Simulation summary

Within r²SCAN+rVV10, tetragonal copper aluminum disulfide (101)/cubic lanthanum oxide (110) is found to have a work of separation of 1.49 J/m², a shortest distance across of 1.72 Å and an interface dipole of 2.93 eV.